When YCuAl<sub>4</sub>Ge<sub>2</sub> [R-3m] is calculated with r²SCAN, the elastic stiffness coefficient c<sub>33</sub> is 171.8 GPa, the elastic stiffness coefficient c<sub>44</sub> is 63.15 GPa, the Poisson's ratio (Voigt–Reuss–Hill average) is 0.217, the v<sub>L</sub> (polycrystal) is 6.220 km/s, the v<sub>t</sub> (polycrystal) is 3.739 km/s and the Θ<sub>D</sub> (elastic) is 463.4 K.
We ran HSE on MgMnRu<sub>2</sub> [R-3m] (+1.5% isotropic strain within the (0001) plane) and found that its net magnetization is 0.3 μB/atom.